Calculated properties

PdSi64 in P-43m was studied in r²SCAN, where its formation energy per atom equals 0.01 eV atom⁻¹.
OSnZr3 in Cmcm was studied in r²SCAN, where its incompressibility equals 145 GPa.